HfMoSi (space group Pnma), r2SCAN structure, axes b < a < c | r2SCAN + spin-orbit coupling + Boltzmann transport with a constant relaxation time (remark: the same calculation in r2SCAN missed its lab check on Hall coefficients for a constant mean free path; a component's sign depends on the scattering that is assumed) | normal Hall coefficient at 295 K (low field along a, negative for n-type conduction): -1.93 ×10⁻¹⁰ m³/C | ordinary R_H (B ∥ b, B → 0, 295 K): -8.13 ×10⁻¹⁰ m³/C | low-field ordinary Hall coefficient R_H at 295 K for B ∥ c: 2.43 ×10⁻¹⁰ m³/C | orientationally averaged weak-field ordinary Hall coefficient at 295 K: -2.54 ×10⁻¹⁰ m³/C
In4PbBi3 (space group I4/mcm, tetragonal), r2SCAN-optimized geometry | HSE06 + Boltzmann transport with a constant mean free path (remark: the same calculation in r2SCAN missed its lab check; without dispersion, so weakly bound layers or chains may lie too far apart; so anisotropic that a polycrystal's value can lie far from the mean) | normal Hall coefficient at 295 K (low field along a, negative for n-type conduction): 12.6 ×10⁻¹⁰ m³/C | low-field ordinary Hall coefficient R_H at 295 K for B ∥ c: 3.81 ×10⁻¹⁰ m³/C | orientationally averaged weak-field ordinary Hall coefficient at 295 K: 9.70 ×10⁻¹⁰ m³/C
Ru2P (space group Pnma), r2SCAN structure, axes b < a < c | r2SCAN + Boltzmann transport with a constant relaxation time (remark: this method missed its lab check on Hall coefficients for a constant mean free path; a component's sign depends on the scattering that is assumed) | normal Hall coefficient at 295 K (low field along a, negative for n-type conduction): -5.15 ×10⁻¹⁰ m³/C | ordinary R_H (B ∥ b, B → 0, 295 K): -10.3 ×10⁻¹⁰ m³/C | low-field ordinary Hall coefficient R_H at 295 K for B ∥ c: -5.43 ×10⁻¹⁰ m³/C | orientationally averaged weak-field ordinary Hall coefficient at 295 K: -6.96 ×10⁻¹⁰ m³/C
Ni3Ti-type ZrPd3, r2SCAN-optimized geometry | r2SCAN + Boltzmann transport with a constant mean free path (remark: this method missed its lab check; a component's sign depends on the scattering that is assumed) | normal Hall coefficient at 295 K (low field along a, negative for n-type conduction): -1.47 ×10⁻¹⁰ m³/C | low-field ordinary Hall coefficient R_H at 295 K for B ∥ c: 17.0 ×10⁻¹⁰ m³/C | orientationally averaged weak-field ordinary Hall coefficient at 295 K: 4.68 ×10⁻¹⁰ m³/C
Ni2HfSb (space group P63/mmc), r2SCAN structure | HSE06 + Boltzmann transport with a constant relaxation time (remark: the same calculation in r2SCAN missed its lab check on Hall coefficients for a constant mean free path; so anisotropic that a polycrystal's value can lie far from the mean) | normal Hall coefficient at 295 K (low field along a, negative for n-type conduction): 3.95 ×10⁻¹⁰ m³/C | low-field ordinary Hall coefficient R_H at 295 K for B ∥ c: 7.33 ×10⁻¹⁰ m³/C | orientationally averaged weak-field ordinary Hall coefficient at 295 K: 5.07 ×10⁻¹⁰ m³/C
Sr2Pd2Al (space group Fdd2, orthorhombic), r²SCAN meta-GGA geometry, axes labelled b, a, c from longest to shortest | r2SCAN + Boltzmann transport with a constant mean free path (remark: this method missed its lab check; the mean Hall coefficient's sign depends on the scattering that is assumed; the bands' parts of the mean Hall coefficient nearly cancel, so unequal scattering could change even its sign) | normal Hall coefficient at 295 K (low field along a, negative for n-type conduction): -1.05 ×10⁻¹⁰ m³/C | ordinary R_H (B ∥ b, B → 0, 295 K): 1.43 ×10⁻¹⁰ m³/C | low-field ordinary Hall coefficient R_H at 295 K for B ∥ c: 0.414 ×10⁻¹⁰ m³/C | orientationally averaged weak-field ordinary Hall coefficient at 295 K: 0.265 ×10⁻¹⁰ m³/C
Nb5Pd4P4 (space group I4/m, tetragonal), r2SCAN-optimized geometry | HSE06 + Boltzmann transport with a constant relaxation time (remark: the same calculation in r2SCAN missed its lab check on Hall coefficients for a constant mean free path) | normal Hall coefficient at 295 K (low field along a, negative for n-type conduction): 0.939 ×10⁻¹⁰ m³/C | low-field ordinary Hall coefficient R_H at 295 K for B ∥ c: 13.0 ×10⁻¹⁰ m³/C | orientationally averaged weak-field ordinary Hall coefficient at 295 K: 4.95 ×10⁻¹⁰ m³/C
AgO (silver monoxide) (space group P42/mmc, tetragonal) | RPBE + Boltzmann transport with electron-phonon scattering (remark: the same calculation in r2SCAN missed its lab check on Hall coefficients for a constant mean free path) | normal Hall coefficient at 295 K (low field along a, negative for n-type conduction): -2.31 ×10⁻¹⁰ m³/C | low-field ordinary Hall coefficient R_H at 295 K for B ∥ c: 1.36 ×10⁻¹⁰ m³/C | orientationally averaged weak-field ordinary Hall coefficient at 295 K: -1.08 ×10⁻¹⁰ m³/C | phonon-limited μ_H at 295 K (from directional averages): 1.2 cm²/(V s)
B2 RhZn | PBEsol + Boltzmann transport with electron-phonon scattering (remark: the same calculation in r2SCAN missed its lab check on Hall coefficients for a constant mean free path) | 295 K ordinary Hall coeff. (low field, − for electrons, + for holes): 1.64 ×10⁻¹⁰ m³/C | μ_Hall (T = 295 K, e-ph scattering only): 33 cm²/(V s)
Pt2Te3 (space group R-3m, rhombohedral), r2SCAN-optimized geometry | LAK + Boltzmann transport with a constant relaxation time (remark: the same calculation in r2SCAN missed its lab check on Hall coefficients for a constant mean free path; without dispersion, so weakly bound layers or chains may lie too far apart; so anisotropic that a polycrystal's value can lie far from the mean) | normal Hall coefficient at 295 K (low field along a, negative for n-type conduction): 9.46 ×10⁻¹⁰ m³/C | low-field ordinary Hall coefficient R_H at 295 K for B ∥ c: 9.02 ×10⁻¹⁰ m³/C | orientationally averaged weak-field ordinary Hall coefficient at 295 K: 9.31 ×10⁻¹⁰ m³/C
NiAs-type PtSb (space group P63/mmc, hexagonal), r2SCAN-optimized geometry | PBEsol + Boltzmann transport with a constant mean free path (remark: the same calculation in r2SCAN missed its lab check) | normal Hall coefficient at 295 K (low field along a, negative for n-type conduction): -1.01 ×10⁻¹⁰ m³/C | low-field ordinary Hall coefficient R_H at 295 K for B ∥ c: -1.97 ×10⁻¹⁰ m³/C | orientationally averaged weak-field ordinary Hall coefficient at 295 K: -1.33 ×10⁻¹⁰ m³/C
Li2MgTl (space group Fm-3m, cubic) | RPBE + Boltzmann transport with electron-phonon scattering (remark: the same calculation in r2SCAN missed its lab check on Hall coefficients for a constant mean free path) | 295 K ordinary Hall coeff. (low field, − for electrons, + for holes): 0.623 ×10⁻¹⁰ m³/C | μ_Hall (T = 295 K, e-ph scattering only): 4.8 cm²/(V s)
hexagonal Laves phase TaCr2, r2SCAN-optimized geometry | PBEsol + Boltzmann transport with a constant mean free path (remark: the same calculation in r2SCAN missed its lab check; the mean Hall coefficient's sign depends on the scattering that is assumed) | normal Hall coefficient at 295 K (low field along a, negative for n-type conduction): -0.380 ×10⁻¹⁰ m³/C | low-field ordinary Hall coefficient R_H at 295 K for B ∥ c: 0.638 ×10⁻¹⁰ m³/C | orientationally averaged weak-field ordinary Hall coefficient at 295 K: -0.041 ×10⁻¹⁰ m³/C
Y3Os8B6 (space group Fmmm, orthorhombic), r2SCAN-relaxed structure, a < b < c | HSE06 + Boltzmann transport with a constant relaxation time (remark: the same calculation in r2SCAN missed its lab check on Hall coefficients for a constant mean free path) | normal Hall coefficient at 295 K (low field along a, negative for n-type conduction): 2.52 ×10⁻¹⁰ m³/C | ordinary R_H (B ∥ b, B → 0, 295 K): 9.79 ×10⁻¹⁰ m³/C | low-field ordinary Hall coefficient R_H at 295 K for B ∥ c: -4.52 ×10⁻¹⁰ m³/C | orientationally averaged weak-field ordinary Hall coefficient at 295 K: 2.60 ×10⁻¹⁰ m³/C
YMgZn (space group P-62m, hexagonal), r2SCAN-optimized geometry | r2SCAN + Boltzmann transport with a constant relaxation time (remark: this method missed its lab check on Hall coefficients for a constant mean free path; so anisotropic that a polycrystal's value can lie far from the mean) | normal Hall coefficient at 295 K (low field along a, negative for n-type conduction): 1.87 ×10⁻¹⁰ m³/C | low-field ordinary Hall coefficient R_H at 295 K for B ∥ c: 16.6 ×10⁻¹⁰ m³/C | orientationally averaged weak-field ordinary Hall coefficient at 295 K: 6.79 ×10⁻¹⁰ m³/C
Lu5Ge3 (space group P63/mcm), r2SCAN structure | HSE06 + Boltzmann transport with a constant relaxation time (remark: the same calculation in r2SCAN missed its lab check on Hall coefficients for a constant mean free path) | normal Hall coefficient at 295 K (low field along a, negative for n-type conduction): -14.3 ×10⁻¹⁰ m³/C | low-field ordinary Hall coefficient R_H at 295 K for B ∥ c: -25.2 ×10⁻¹⁰ m³/C | orientationally averaged weak-field ordinary Hall coefficient at 295 K: -17.9 ×10⁻¹⁰ m³/C